Calculated properties

HSE06 predicts that OPo2Rb6 (P-3m1) has a calculated Eg of 2.0 eV.
MACE-MPA-0 (machine-learned potential) gives Sn3Ge8Pb (P3m1) (-2.25% biaxial strain in the (11-20) plane, other dimensions held) (remark: without LO-TO splitting) a highest optical phonon frequency at Γ of 249 1/cm.
HSE06 predicts that In2IrRh (P4/mmm) has a calculated Eg of 0.0 eV.
HSE06 gives Ta2Nb2AsN3 (Pmm2) a calculated Eg of 0.4 eV.
PBEsol gives OV (R-3m) (remark: without LO-TO splitting) a highest optical phonon frequency at Γ of 395 1/cm.
HSE06 gives LaYAgCu (P4mm) an average DOS within approximately ±0.2 eV of the Fermi level of 0.621 states/eV per atom and a mean Fermi velocity ⟨vF⟩ of 5.218 10⁵ m/s.
r²SCAN gives F6K2MnV (Fm-3m) a maximum local spin moment of 4.386 μB.
PET-OMAD-S (machine-learned potential) gives Cd2Hg2STe3 (Pmm2) a bulk modulus K of 44 GPa.